Computed values

Within LDA, 3R-MoS2 (uniaxial [1-100] strain of +2%) is found to have a lowest optical-branch frequency at the BZ center (negative for an imaginary mode) of 291.2 cm^-1.
LiNa2Se3 [Cm, No. 8] was studied in PBEsol, where its lowest optical-branch frequency at the BZ center (negative for an imaginary mode) equals 34.94 cm^-1.
CrTa3 [P4/mmm, No. 123] (biaxial ε∥ = +2%, (100) plane) was studied in r2SCAN, where its lowest optical-branch frequency at the BZ center (negative for an imaginary mode) equals 91.25 cm^-1.
Within AM05, L12 MnPt3 [Pm-3m] (+2% biaxial strain in the (111) plane) is found to have a lowest optical-branch frequency at the BZ center (negative for an imaginary mode) of 115.1 cm^-1.
AlB2P3 [P3m1, No. 156] (uniaxial [0001] strain of -0.75%) was studied in PBEsol, where its lowest optical-branch frequency at the BZ center (negative for an imaginary mode) equals 106.9 cm^-1.
Within MACE-MPA-0 (machine-learned potential), Al2CuCo3 [P4mm, No. 99] is found to have a lowest optical-branch frequency at the BZ center (negative for an imaginary mode) of 120.0 cm^-1.
Sc4SiSe3 [I4/mmm, No. 139] (uniaxial [100] strain of +2%) was studied in PBEsol, where its lowest optical-branch frequency at the BZ center (negative for an imaginary mode) equals 91.82 cm^-1.
Within r2SCAN, pyrite-type GeN2 [Pa-3] (at 10 GPa) is found to have a lowest optical-branch frequency at the BZ center (negative for an imaginary mode) of 234.3 cm^-1, an average high-frequency dielectric constant of 6.420, a static refractive index n(0) averaged over directions of 2.534 and a linear birefringence (e-ray index minus o-ray index) of 0.000.
ordered NbAs0.25P0.75 [Pmm2, No. 25] (biaxial ε∥ = -4.5%, (001) plane) was studied in r2SCAN, where its lowest optical-branch frequency at the BZ center (negative for an imaginary mode) equals 77.87 cm^-1.
Within r2SCAN, SrMg2AsBi [P3m1] is found to have a lowest optical-branch frequency at the BZ center (negative for an imaginary mode) of 78.45 cm^-1, a direction-averaged lattice contribution to the thermal conductivity at 300 K of 3.789 W/m·K, a lattice thermal conductivity perpendicular to the c axis at 300 K of 4.037 W/m·K, a lattice thermal conductivity κL along c at 300 K of 3.294 W/m·K and an average lattice thermal conductivity of the isotopically pure crystal at 300 K of 3.814 W/m·K.
Ga4NP2As [I-42m, No. 121] was studied in PBEsol, where its lowest optical-branch frequency at the BZ center (negative for an imaginary mode) equals 97.93 cm^-1.
La2InGe3Al4 [Amm2, No. 38] was studied in HSE06, where its lowest optical-branch frequency at the BZ center (negative for an imaginary mode) equals 51.15 cm^-1.
Within PET-OMat-S (machine-learned potential), ZnCaLi2Sb2 [P-4m2, No. 115] is found to have a lowest optical-branch frequency at the BZ center (negative for an imaginary mode) of 54.17 cm^-1.
Within r2SCAN, Al4CuIr2 [R-3m, No. 166] is found to have a lowest optical-branch frequency at the BZ center (negative for an imaginary mode) of 74.81 cm^-1.
Within PBEsol, Pb4GaZnCo6 [P6/mmm, No. 191] is found to have a lowest optical-branch frequency at the BZ center (negative for an imaginary mode) of 36.46 cm^-1.
IrCsSe2 [P-3m1, No. 164] (with the lattice vectors of CsIrS2) was studied in HSE06, where its lowest optical-branch frequency at the BZ center (negative for an imaginary mode) equals 69.97 cm^-1.